First-principles data

CH3 on Si-terminated tetragonal MoSi2(112) in the presence of preadsorbed bromine (6.5 × 10¹⁴ atoms/cm²), slab area 1.24 × 10⁻¹⁴ cm² per cell / rev-vdW-DF2 (remark: the surface itself rearranges; the layer rearranges into a higher form than its reference, and a lower one may exist; the layer has a lower arrangement that the search missed) / net charge of the adsorbed species by Bader analysis: -0.60 e / adsorption-induced work function change: -0.26 eV / highest unscaled harmonic adsorbate frequency ω_max: 3046 cm^-1
the gas-phase protolysis GeCl4 + (CH3)3CNH2 → GeCl3NHC(CH3)3 + HCl / PW6B95-D3(BJ)//ωB97X-D3(BJ) (remark: the same calculation in ωB97M-V missed its lab check on activation energies) / enthalpy of activation at 298 K (singlet pathway, from separated reactants): 43.8 kJ/mol
the reaction CH3CHCHC* → CH3CCHC* + H* on Ir(100) / harmonic transition-state theory on optB88-vdW//rev-vdW-DF2 (remark: the same calculation in rev-vdW-DF2 missed its lab check on barriers) / log₁₀ of the forward rate constant kf (s⁻¹) at 200 °C: 6.9 / log₁₀ of the forward rate constant kf (s⁻¹) at 300 °C: 8.0 / log₁₀ of the forward rate constant kf (s⁻¹) at 400 °C: 8.7 / log10 of the reverse rate constant in s⁻¹ at 300 °C, per site at unit coverages: 5.7
Ge (germanium), In–S defect pair (In(Ge)–S(Ge)), at the measured lattice, charge 0, spin 1/2, about C3v symmetry, nucleus: In with 3 Ge at 2.56 Å and 1 S at 2.65 Å, part of the defect, 4.03 Å from the atom with the most spin / PBEsol on HSE06 geometries (remark: the cell is far too small for this state; sensitive to the k-mesh) / local spin population from Voronoi analysis: 0.008 electrons
SiC (silicon carbide) [#186], V substituting for Si at the C-core vacancy-type Frank partial dislocation, 4H polytype, b = 1/4[0001], ξ along ⟨11-20⟩, faulted (0001) plane, lowest-energy core among those searched, 12.3 Å line length per defect / r2SCAN (remark: not checked against measurements) / Fermi level above the bulk VBM at which the defect at the core changes between charge states +1 and 0: 0.71 eV / Fermi level above the bulk VBM at which the defect at the core changes between charge states 0 and -1: 1.43 eV / charge transition level ε(+1/0) in the bulk, relative to the VBM: 0.98 eV / charge transition level ε(0/-1) in the bulk, relative to the VBM: 1.76 eV
reaction Si2H6* → SiH3SiH2* + H* on Si-terminated C54-TiSi2(111) precovered with 3.9 (Cp) per nm², slab area 1.82 × 10⁻¹⁴ cm² per cell / RPBE//rev-vdW-DF2 (remark: the layer has a lower arrangement that the search missed; the saddle has no imaginary mode on a rigid slab; getting through the layer probably has a higher barrier; the reactant is unbound in this method, so this means little) / forward activation barrier from the adsorbed reactant: 1.32 eV
Ce(C3H3O4)(H2O)7³⁺ (aq), tricapped trigonal prismatic, singlet, ligand bound by 2 carboxyl O, protonated at carboxyl O; ligand, in any protonation state: malonate / B3LYP-D4/C-PCM with 12 explicit outer waters / average Ce–O bond distance for coordinated carboxy groups: 2.335 angstrom / ⟨r(Ce–OH2)⟩: 2.471 angstrom / H-bond count with outer waters (solute as donor): 13 / number of hydrogen bonds accepted from outer-sphere water molecules: 2
amorphous mixed oxide of indium, gallium and zinc in the atomic proportions 5:1:3, O atom (neighbours Ga at 1.93 Å (which has 4 O), Zn at 2.09 Å (5 O), In at 2.15 Å (5 O), In at 2.18 Å (6 O)), pristine structure from quench run 2, 1 eV line broadening, absolute energy scale set by the measured peak of ZnO / r2SCAN with a full core hole (remark: such values missed their lab check; a learned potential made the glass) / O K-edge absorption threshold (taken at a cross-section of 0.25 Mb): 532.24 eV / center of gravity of the O K-edge absorption from 528 to 548 eV: 538.29 eV / position of the 1st of 3 absorption peaks at the O K edge: 534.3 eV / photon energy of O K-edge absorption peak 2 of 3: 536.5 eV / O K-edge absorption peak energy (3rd of 3 peaks): 539.5 eV
hydroxyl-terminated hexagonal La2O3(0001) with a surface OH density of 10.0 nm⁻², C atom (in C6H19N3OTa; bonded to 3 H and N; one of 6 alike) of the adsorbed product of the step O-Ta(NMe2)4* + H2O → O-Ta(NMe2)3(OH)* + HNMe2 (earlier: Ta(NMe2)5 binds at O-H and loses NMe2 as HNMe2), adsorbed at an areal density of 0.83/nm² / r2SCAN+rVV10 (remark: one of several forms of this termination; the surface is metastable, as it has a lower form; the product may have lower forms) / shortest C-H bond distance: 1.09 angstrom / d_max(C–H): 1.10 angstrom / carbon–nitrogen bond length: 1.45 angstrom / height relative to the topmost heavy atom of the surface before adsorption: 3.4 angstrom
amorphous mixed oxide of indium, gallium and zinc in the atomic proportions 4:1:1, O atom (neighbours In at 2.02 Å (which has 5 O), In at 2.13 Å (5 O), In at 2.15 Å (5 O); 3.08 Å from the defect) at interstitial H (charge -1; as H on metal; nearest metals Zn at 1.8 Å, In at 1.8 Å, Zn at 3.2 Å, Ga at 3.4 Å and Ga at 3.7 Å) / HSE06 ΔSCF on r2SCAN geometries (remark: not checked against measurements; a learned potential made the glass; usually not the lowest form at this charge; includes a lasting rearrangement of the glass; without the cell's charged background, about 0.2 eV higher per unit of positive charge) / O 1s binding energy relative to the average for oxygen in the defect-free film: -0.58 eV
clean InAs(110) surface, C atom (in C2H5Zn; bonded to 3 H and C) of the adsorbed product of the step ZnEt2 → ZnEt* + Et*, adsorbed at an areal density of 0.64/nm² / r2SCAN+rVV10 (remark: the product may have lower forms) / carbon–hydrogen bond length: 1.09 angstrom / internuclear distance of the carbon-carbon bond: 1.53 angstrom / height relative to the topmost heavy atom of the surface before adsorption: 3.2 angstrom
clean MgO(100) surface, ligand transfer O* + CH3COCl → O-CO(CH3)* + Cl*, which hands Cl to a top Mg atom (originally bonded to 5 O), periodic surface cell, 1.41 nm² in area / HSE06-D3(BJ)//r2SCAN+rVV10 (remark: not checked against measurements) / intrinsic activation energy (relative to the adsorbed reactant): 0.20 eV / ΔETS (relative to the separated reactants): -0.43 eV / energy barrier for the back reaction: 1.20 eV / overall activation energy, taken as the largest climb from any state to a later one: 0.20 eV
bare AlN (11-20) surface, reaction AlCl3(g) → AlCl2* + Cl* (dissociative adsorption; AlCl2 goes to the N atom and Cl to the Al atom) at two bonded surface atoms (bare Al and bare N), simulation box cross-sectional area: 1.07 nm2 / r2SCAN+rVV10 / length of the newly formed Al–N bond in the product: 2.00 angstrom / length of the newly formed Cl–Al bond in the product: 2.14 angstrom
gaseous Ru(CO)2(tBu-dad), name: dicarbonyl(1,4-di-tert-butyl-1,4-diazabutadiene)ruthenium / B2GP-PLYP-D3(BJ)//ωB97X-D3(BJ) (remark: not checked against measurements; a ground state's spin is unsure) / IP_vert: 5.89 eV / adiabatic IP: 5.73 eV / electron affinity (vertical): 1.94 eV / electron affinity (adiabatic): 2.18 eV
wurtzite ZnO with 8.33% Na and 8.33% Sc on the cation sublattice, unstressed, disorder represented by a single Zn40Na4Sc4O48 quasirandom cell / HSE06 (remark: not checked against measurements) / ε⊥^S (static, E ⊥ c): 8.21 / static dielectric constant along c at fixed strain: 9.93
monoclinic zirconia, Mo atom occupying a Zr lattice site (Mo(Zr)), charge 0, spin 1, about C1 symmetry, nucleus: O with 1 Mo at 2.12 Å and 3 Zr at 2.16 to 2.26 Å, 2.12 Å from the atom with the most spin / HSE06 / smallest-magnitude principal value of the ¹⁷O hyperfine tensor: 0.27 MHz / intermediate-magnitude principal value of the ¹⁷O hyperfine tensor: 4.41 MHz / largest-magnitude principal value of the ¹⁷O hyperfine tensor: -5.21 MHz / core spin-polarisation contribution to A_iso(¹⁷O): 1.19 MHz
initially bare anatase TiO2(001), after replacing 1.6 O per nm² by S, 1.28 nm² cell / r2SCAN+rVV10 (remark: the starting surface has a lower form) / E_vac(modified) − E_vac(unmodified), each relative to the potential deep in the slab: 0.68 eV
trigonal lithium niobate, B atom occupying a Nb lattice site (B(Nb)) / r2SCAN / QTAIM charge of the B atom with the defect in the +4 charge state: 2.42 e / QTAIM charge of the B atom with the defect in the +3 charge state: 2.43 e / QTAIM charge of the B atom with the defect in the -2 charge state: 2.42 e
LiF (lithium fluoride) [#225], (210)-oriented surface, 16.1 Å slab, cut between atomic planes 0.89 Å apart, with Li and F outermost on both sides, reconstructed in a cell of 3.99 × 8.92 Å, for the outermost F atom / r2SCAN / Bader charge: -0.92 e / shortest F-Li interatomic distance: 1.919 angstrom
(101) surface of α-cristobalite SiO2 with OCH3 at a coverage of 4.9 nm⁻², reacted SiMe3(NMe2) (split into C3H9Si (on O) and C3H9N (with CH3 from the slab, with no bond to the surface)), adsorbed at an areal density of 0.61/nm² / r2SCAN on r2SCAN+rVV10 geometries (remark: other products may be lower) / vacuum level (VL) shift due to the adsorbate, referenced to the adsorbate-free surface: 0.02 eV
zinc-blende SiGe [F-43m], Ag on Si's site, an ordered alloy, charge -1, spin 1, about C3v symmetry, nucleus: Ag with 4 Ge at 2.44 to 2.51 Å, part of the defect and with the most spin / DD-PBE0 on HSE06 geometries (remark: transition-metal guests' couplings missed their lab check; the ground state is unsure; the orbital term is left out, and may be large) / ¹⁰⁷Ag dipolar hyperfine coupling T (A∥ = a_iso + 2T): 6.70 MHz
bare Co(0001) surface, surface Co atom (bonded to 9 Co, and to In of the adsorbate; level with the adsorbate-free surface's top heavy atom; one of 2 alike) beside reacted InCl3 (split into In (on Co) and 3 × Cl (on Co)), adsorbed at an areal density of 1.19/nm² / r2SCAN on r2SCAN+rVV10 geometries (remark: other products may be lower) / ground-state q_Bader(Co): -0.18 e / Q_Bader of Co (final state, incl. core-hole charge): -0.24 e / on-site spin magnetic moment μs of Co (ground state, no core hole): 1.70 μ_B / Co atomic spin moment (core-hole state): 0.42 μ_B
the gas-phase dissociative electron attachment e⁻ + Mn(CF3)(CO)4 → Mn(CO)4 + CF3⁻ / ωB97M-V//ωB97X-D3(BJ) (remark: not checked against measurements; a ground state's spin is unsure) / thermochemical threshold at 0 K: 1.16 eV
Si–N bond rupture upon H3PO4 attack on the silicon nitride model compound Si(OH)3-NHSiH3 in aqueous media, 6 extra explicit H2O, [etchant] = 1 M, associative pathway / ωB97M-V/SMD//B3LYP-D4 (remark: this method missed its lab check; ωB97M-V's Si-N barriers are far below those from measured etch rates) / Gibbs free energy of activation ΔG‡ at 25 °C for the greatest climb from the reactants or any previously reached minimum: 36.5 kJ/mol / common logarithm of the transition-state theory (TST) rate per bond per second in 1 molar etchant at 25 °C: 6.4 / per-bond log_10(k_TST/L mol⁻¹ s⁻¹) at 25 °C in the dilute limit: 6.4